Calculated properties

HISS gives a neutral C interstitial in ZrPd14Au (space group P4/mmm) (32-atom cell) a DOS within ~0.4 eV of EF of 0.454 states/eV per atom.
PBEsol gives ordered W0.5Mo1.5N (space group P-4m2, No. 115) a DOS within ~0.4 eV of EF of 0.588 states/eV per atom.
r2SCAN predicts that neutral Sc_Al in AlIrSc2 (space group P4/mmm, No. 123) (supercell size: 32 atoms) has a mean outward displacement of first-shell atoms from the defect site of 0.008 angstrom and a maximum host-atom displacement of 0.102 angstrom.
r2SCAN predicts that Ge_Ga (site 1 of 6) in AlGa6P3As4 (space group Imm2, No. 44) (site fraction 1/12) has a calculated largest gap near EF of 0.942 eV and a calculated occupied-unoccupied gap of 0.000 eV.
r2SCAN+SOC gives Hf_Zr (site 2 of 3) in Al2Zr3 (space group P42/mnm, No. 136) (site fraction 1/24) an energy of substitution of 0.16 eV.
HSE06 predicts that neutral v_S (next to 1 Nb and 2 V) in a sheet of NbMoVS6 (supercell size: 27 atoms) (remark: doubtful: the k-points may have missed a band edge, or a crossing of bands) has an ionization energy of 6.27 eV.
r2SCAN+SOC gives Ga3ZnY4 (space group Imm2, No. 44) a DOS within ~0.2 eV of EF of 0.754 states/eV per atom.
PET-OMat-S (machine-learned potential) predicts that Ru2Cr (space group P63/mmc, No. 194) has a mean atomic volume of 13.2 Å^3/atom.
LDA gives V2CGe (space group R3m) a DOS within ~0.2 eV of EF of 0.674 states/eV per atom and an average Fermi velocity of 3.024 10⁵ m/s.
HSE06 predicts that CuRh4Sr2Sb3 (space group C222, No. 21) has a DOS within ~0.4 eV of EF of 0.443 states/eV per atom.
r2SCAN+SOC gives the (100) facet of CuNb2Si2 (space group Immm, No. 71) (t_film = 5.5 Å) an electron work function of 4.45 eV.
r2SCAN predicts that neutral V_P (site 1 of 2) in ordered AlP0.5As0.25Sb0.25 (space group I-4, No. 82) (supercell size: 40 atoms) has a calculated largest gap near EF of 0.537 eV and a calculated occupied-unoccupied gap of 0.000 eV.
r2SCAN predicts that the (100) facet of AlPt2ScCa (space group I-4m2, No. 119) (t_film = 10.4 Å) has an average distance from each atom to its closest neighbor of 2.652 angstrom, a height difference between the highest and lowest nuclei in the film of 8.531 angstrom and a smallest interatomic separation of 2.456 angstrom.
SOGGA gives neutral In_As (site 5 of 5) in In6NAs5 (space group P3m1, No. 156) (pure-element reservoirs, 36-atom supercell) a formation energy E_f of 1.99 eV.
PBEsol predicts that Al4CuRu4Nb (space group Amm2, No. 38) has a calculated bandgap of 0.00 eV.
MS-B86bl predicts that GaCuZr (space group F-43m, No. 216) (remark: doubtful: it includes the strain energy of another functional's geometry) has a formation energy of -0.44 eV per atom.
HSE12s gives the (100) facet of Cu5Pd7 (space group C2/m, No. 12) (t_film = 7.2 Å) a calculated bandgap of 0.00 eV.
r2SCAN gives Sn4ZrHf2Au4 (space group I-42m, No. 121) a unit-cell edge length a of 6.440 angstrom and a lattice constant c of 12.78 angstrom.
LDA gives CoHfGe2 (space group P4/nmm, No. 129) a calculated bandgap of 0.00 eV.
PET-OMat-S (machine-learned potential) predicts that neutral V_Cu (4-fold site) in Al4Cu3PdLa2 (space group P-4m2, No. 115) (pure-element reservoirs, 40-atom supercell) has a formation energy E_f of 0.72 eV.
r2SCAN gives the (100) facet of Ga2ZnMgSr (space group I-4m2, No. 119) (t_film = 4.4 Å) an electron work function of 2.93 eV.
r2SCAN+SOC gives Se_P in Pt5MgP (space group P4/mmm, No. 123) (site fraction 1/4) a DOS within ~0.4 eV of EF of 0.378 states/eV per atom.
r2SCAN gives Li_Si in Hf3Si2 (space group P4/mbm, No. 127) (site fraction 1/12) a unit-cell edge length a of 7.039 angstrom, a lattice constant c of 3.621 angstrom, an average distance from the dopant site to its 9 nearest neighbors of 2.770 angstrom and a volume change per atom of 0.313 %.
HSE06 gives Ir substituting for Sr in rock-salt SrO (space group Fm-3m) (1 in 27) (remark: doubtful) a calculated largest gap near EF of 1.482 eV. As measured, undoped SrO (Fm-3m) has a band gap of 5.8 eV.